DFT results

Formula & Symmetry & Functional & Computed band gap [eV] \\
\hline
YSc$_{4}$N$_{5}$ & C2/m, monoclinic & GGA-PBEsol & 0.00 \\